First-principles data

Calculations on Si replacing P in zincblende BP (F4̄3m) (charge state -1) with r2SCAN yield a direction-independent on-site spring constant k of silicon of 21.5 eV/Å².

Calculations on a Si interstitial defect in diamond-cubic Ge (zero net charge) with HSE06 (remark: from a small supercell, whose images affect the defect strongly) yield a minimum principal value of the onsite force-constant tensor Φii of the silicon atom of 4.6 eV/Å², an on-site force constant of Si along the intermediate principal axis of 7.7 eV/Å² and a largest eigenvalue of the on-site force-constant matrix of Si of 12.4 eV/Å².